{"compound": "wolframite-type indium vanadate", "space_group": "P2/c, No. 13", "method": "DFT-HSE06", "calculated electronic band gap [eV]": 3.04}
{"compound": "ordered In0.25Ga0.75P0.75As0.25", "space_group": "Amm2, No. 38", "system": "uniaxially strained by -0.5% along [001]", "method": "DFT-HSE06", "calculated electronic band gap [eV]": 1.74}
{"compound": "V4Ta2C3", "space_group": "P3m1, No. 156", "method": "vdW-DF3-opt1", "calculated electronic band gap [eV]": 0.00}
{"compound": "BaHfP2O8", "space_group": "P-3m1", "method": "HISS", "calculated electronic band gap [eV]": 7.21}